a hexagonal GdMgAu(11-21) slab in P-62m (same orientation, cut at a different position) was studied in DFT (r2SCAN), where its surface energy γ equals 1.1 J/m^2.
a monoclinic HfPdGe(1 1 3) slab in P2<sub>1</sub>/m was studied in DFT (r2SCAN), where its work function equals 4.4 eV.
Within hybrid DFT (HSE06), Sc3SbS in C2/c is found to have a calculated band-gap energy of 0.0 eV.
Within DFT (r2SCAN), an alpha-Al(1 0 0) slab (remark: on (100)) is found to have a r2SCAN activation energy for H<sub>2</sub> dissociation from the gas phase of 0.97 eV, a r2SCAN transition-state energy for H<sub>2</sub> dissociation of 0.97 eV and an adsorption energy ΔE<sub>ads</sub> of H<sub>2</sub> dissociated into neighboring fragments, calculated with r2SCAN of 0.12 eV.
YCuTeSe in P21/c was studied in r²SCAN+rVV10, where its shear modulus equals 27 GPa and its Young's modulus (Y) equals 71 GPa.
Within DFT (PBEsol), the (10-10) surface of Hf2CAs in P63/mmc is found to have a surface energy γ of 1.6 J/m^2.
The (211) surface of Ba2InNbO6 in Fm-3m was studied in DFT (r2SCAN), where its surface energy γ equals 1.3 J/m^2.
Within DFT (r2SCAN), Mg2CoIr5B2 in P4/mbm is found to have a density ρ of 14.16 g/cc, an energy relative to competing phases of -34 meV atom⁻¹, a cohesion energy of 6.05 eV/atom and a N(E<sub>F</sub>) of 0.35 per eV per atom.
monoclinic Ba<sub>3</sub>Ga<sub>3</sub>N<sub>5</sub> in C2/c (compare: mixture) was studied in PBEsol against the same mixture relaxed again, where its energy above the competing phase assemblage at the GGA-PBEsol level equals 10 meV atom⁻¹.
Within DFT (r2SCAN), MgPt4Ag in Cmmm is found to have a V/N of 16 Å3/atom.
an orthorhombic Sr<sub>2</sub>Pd<sub>3</sub>As<sub>3</sub>(1 1 2) slab in Immm was studied in DFT (r2SCAN), where its surface energy γ equals 0.8 J/m^2.
Within the study of adsorption in BEEF-vdW (on RPBE's structures), a tetragonal Nb<sub>3</sub>B<sub>2</sub>(2 0 1) slab in P4/mbm is found to have a BEEF-vdW error estimate for E<sub>ads</sub>(H) of 0.05 eV.
Within DFT (r2SCAN), a 4H-SnS<sub>2</sub>(11-28) slab is found to have a surface energy γ of 0.3 J/m^2.
Within DFT (r2SCAN), tetragonal SrPd<sub>4</sub>Pb<sub>2</sub> in I4/mcm is found to have a net magnetic moment μ of 0.0 μ_B/atom.
rhombohedral La<sub>3</sub>Pd<sub>4</sub> in R-3 was studied in r²SCAN+rVV10, where its density ρ equals 8.66 g/cc, its energy relative to competing phases equals 6 meV atom⁻¹, its cohesion energy equals 5.19 eV/atom and its N(E<sub>F</sub>) equals 0.59 per eV per atom.
Within DFT (r2SCAN), tetragonal Er<sub>2</sub>RhAl<sub>4</sub>Ge<sub>2</sub> in I4/mmm is found to have a V/N of 19 Å3/atom.
Within DFT (r2SCAN), tetragonal MoRu<sub>4</sub>Al<sub>3</sub> in I4/mmm is found to have a net magnetic moment μ of 0.0 μ_B/atom.
Mo3Si4 in I4/mmm was studied in DFT (r2SCAN), where its formation energy E<sub>f</sub> of the most favorable swap defect between two different elements equals 3.81 eV.
a tetragonal ScCoPO(1 0 2) slab in P4/nmm was studied in RPBE, where its RPBE adsorption energy of O equals -0.74 eV, its RPBE adsorption energy of N equals -0.13 eV and its DFT-RPBE ΔΔE_ads(N − O) equals 0.613 eV.
trigonal HfZr<sub>2</sub>N<sub>2</sub>H in P-3m1 was studied in r²SCAN+rVV10, where its V/N equals 12 Å3/atom.
rhombohedral Fe<sub>3</sub>Ga<sub>2</sub> in R-3m was studied in DFT (r2SCAN), where its highest magnetic moment on any atom equals 2.41 μB, its μ<sub>0M</sub> equals 1.11 T, its magnitude of the spin polarization at the Fermi level equals 36 % and its energy by which FM order is favored over the best competing order equals 13 meV per magnetic atom.
monoclinic Dy<sub>2</sub>CuGe<sub>2</sub>O<sub>8</sub> in Cm was studied in DFT (r2SCAN), where its compression modulus equals 107 GPa.
The (0001) surface of Sb2Se2S in R-3m was studied in r²SCAN+D4, where its surface energy γ equals 0.1 J/m^2.
HoSb in Fm-3m was studied in DFT (r2SCAN), where its density ρ equals 8.15 g/cc, its energy relative to competing phases equals -307 meV atom⁻¹ and its N(E<sub>F</sub>) equals 0.11 per eV per atom.